DFT results

When an O atom (bonded to 1 In and 2 Ga; 3.52 Å from the defect) at interstitial H (charge +1; as a hydroxyl; nearest metals In at 2.6 Å, Ga at 2.8 Å, In at 2.8 Å, Ga at 3.0 Å and Ga at 3.0 Å) in a-InGaO (In:Ga = 1:1) is calculated with r2SCAN (remark: not checked against measurements; a learned potential made the glass; without the cell's charged background, about 0.2 eV higher per unit of positive charge; with the core hole its sign may differ), the initial-state ΔBE(O 1s) vs. the O mean in the defect-free film is 0.26 eV and the change in the atom's initial-state O 1s binding energy on introducing the defect is 0.44 eV.